With DFT-r2SCAN, we obtain for a dilute Sn solute in hexagonal MnPtGa (remark: it replaces Ga) an E_sol at the solubility limit of 0.45 eV and a volume change ΔV of 8.1 Å³ per solute atom.
Calculations on a vacancy on the antimony sublattice (V_Sb) in RhSbAs in #14 with r2SCAN with HSE06 band edges yield an E_ZPL (hole capture, initial charge -1) of 0.42 eV, a relaxation energy for hole capture in charge state -1 of 0.02 eV, a luminescence peak if a centre of charge -1 captures a hole radiatively of 0.41 eV and a full width at half maximum of the emission band at 300 K for hole capture at charge -1 of 0.07 eV.
Calculations on Rb₂In₃ (101) in #139 (terminated by Rb over In) with DFT-r2SCAN yield a mean of the two principal surface stresses (tension positive) of 0.4 N/m.
With r2SCAN+rVV10 with HSE06 band edges, we obtain for selenium-site nitrogen (N_Se) in In₃AsSe₆ in #2 (site 2i at 0.29 0.34 0.86) (remark: further charges may be stable) a number of unpaired spins in charge state 0 of 1 and a number of unpaired spins in charge state -1 of 0.00.